With HSE, we obtain for AuSi4 (space group Ccce) a ΔE_f of 0.36 eV per atom.
With rSCAN, we obtain for Cs2CdClI3 (space group Immm) a ΔE_f of -1.54 eV per atom.
With HSE, we obtain for Pd7Tl (space group Fm-3m) a ΔE_f of -0.20 eV per atom.
With GGA-PBEsol, we obtain for Pb2BeCd3Se6 (space group P3m1) a ΔE_f of -0.41 eV per atom.
Calculations on InSnCu2 (space group P-3m1) (P-3m1 configuration, 25% heteroatomic pairs) with DFT-LDA yield a ΔE_f of -0.02 eV per atom.
Calculations on Zr5NbC2As2 (space group Amm2) with r²SCAN yield a ΔE_f of -1.08 eV per atom.
With GGA-PBEsol, we obtain for Zn2HfSnO6 (space group R3) a ΔE_f of -2.18 eV per atom.
Calculations on CaLaAuCu (space group F-43m) with r²SCAN yield a ΔE_f of -0.49 eV per atom.
Calculations on Pd3TeSSe4 (space group P3m1) with rev-vdW-DF2 yield a ΔE_f of -0.30 eV per atom.
Calculations on Ta2CoAg (space group Pmm2) with RPA@r²SCAN (remark: doubtful: it includes the strain energy of another functional's geometry) yield a ΔE_f of 0.29 eV per atom.
Calculations on Cd4N2Se (space group Cmcm) with GGA-PBEsol yield a ΔE_f of 0.27 eV per atom.
With MACE-MPA-0 (machine-learned potential), we obtain for Cr2TaHfC4 (space group P2/m) (remark: not the ground state) a ΔE_f of -0.34 eV per atom.
Calculations on MoPt2 (space group P6/mmm) with HSE (remark: doubtful: it includes the strain energy of another functional's geometry) yield a ΔE_f of -0.21 eV per atom.
Calculations on Pb3Zn3SeTe5 (space group P3m1) with r²SCAN yield a ΔE_f of -0.43 eV per atom.
Calculations on PdAu3Sn6 (space group P3m1) with r²SCAN+rVV10 (remark: doubtful: it includes the strain energy of another functional's geometry) yield a ΔE_f of -0.20 eV per atom.
With HSE, we obtain for Co2WAl2 (space group I4/mmm) (remark: doubtful) a ΔE_f of 0.09 eV per atom.
With r²SCAN+rVV10+SOC, we obtain for C4H10F4SnS2 (space group P2_1/c) a ΔE_f of -0.79 eV per atom.
With r²SCAN+SOC, we obtain for La4SnAsTe2 (space group P2/m) a ΔE_f of -1.67 eV per atom.
Calculations on CrAl5 (space group P-62m) with SevenNet-0 (machine-learned potential) yield a ΔE_f of -0.12 eV per atom.
With DFT-LDA, we obtain for Cr4Zn2CS (space group P-3m1) (remark: not the ground state; doubtful: it includes the strain energy of another functional's geometry) a ΔE_f of -0.02 eV per atom.
Calculations on C11H12FAtN4O3 (space group P1) with rVV10 (remark: doubtful: the cell isn't fully relaxed) yield a ΔE_f of -0.29 eV per atom.
Calculations on MnCo2Ni (space group I-4m2) with RPA@PBEsol (remark: doubtful: it includes the strain energy of another functional's geometry) yield a ΔE_f of 0.11 eV per atom.
With r²SCAN, we obtain for Sn4C2AsSe (space group P-6m2) a ΔE_f of 0.63 eV per atom.
Calculations on IrRh6In (space group P4/mmm) with GGA-PBEsol yield a ΔE_f of -0.10 eV per atom.